Simulation summary

Task: estimate the r2SCAN+rVV10 result for N2O on hydroxylated h-La2O3(0001) (10.0 OH/nm²) (undissociated, 0.83 molecules/nm²) (remark: one of several forms of this termination; the surface is metastable, as it has a lower form).
Answer: shortest bond from adsorbate N to surface La 3.18 Å, maximum adsorption-induced N–N bond length change -0.001 Å and largest Δr(N–O) upon adsorption 0.000 Å